DFT results

Calculations on the gas-phase reaction NbCl5(NHMe2) → NbCl5 + HNMe2 with PBE0-D3(BJ) yield a d(Nb-N) to the leaving ligand in the reactant of 2.399 Å, a total Mayer-Wiberg bond order to the leaving ligand of 0.34, a k_rel (relaxed force constant) of the bond undergoing dissociation of 87 N/m, a total Bader charge of the departing ligand in the reactant complex of 0.13 e and a ΔE_elec for dissociation into unrelaxed fragments of 164 kJ mol⁻¹.